Simulation summary

KRb2TlCl6 (R-3)
functional: GGA-PBEsol
bulk modulus: 15 GPa

kawazulite (Bi2Te2Se), +1.5% uniaxial deformation along [1-100]
functional: EV93
calculated band gap: 0.54 eV
expt.: unstrained Bi2Te2Se (R-3m): band gap = 0.29 eV (maximum of Bi2Te3-Bi2Se3 alloy series, near this composition)

GaAl2N2As (P2_1)
functional: N12
mean electron mass: 0.39 electron masses

ordered RuRh2In2.5Ga0.5 (I4mm), +3% [110] uniaxial strain, lateral dimensions fixed
functional: SCAN+rVV10
density of states within about 0.4 eV of the Fermi level: 0.400 states/eV per atom

scandium niobate (ScNbO4) (C2/m)
functional: r²SCAN
remark: doubtful: two programs disagree under PBEsol
shortest distance from Nb to another atom: 1.807 Å

Sb2O2Se (P2_1/m)
functional: r2SCAN+D3(BJ)
mean electron mass: 0.70 electron masses

B2 AlCo (Pm-3m)
functional: EAM (force field)
highest zone-centre vibration of the computed cell: 350.3 cm⁻¹

TiP4 (C2/m)
functional: r²SCAN
energy of formation: -0.46 eV per atom

Ba2Cu2HfSe5 (C2/m)
functional: GGA-PBEsol
bulk modulus: 52 GPa

SrY2F8 (C2/m)
functional: HISS
calculated band gap: 10.57 eV

AuAgZnIn (F-43m)
functional: GGA-PBEsol
density of states within about 0.2 eV of the Fermi level: 0.211 states/eV per atom
mean Fermi velocity: 13.70 10⁵ m/s

Sn4Si3C (P3m1), +1.5% biaxial strain in the (0001) plane
functional: MACE-MPA-0 (machine-learned potential)
energy relative to the unstrained cell: 3.974 meV/atom
mean in-plane stress, positive in tension: 1.692 GPa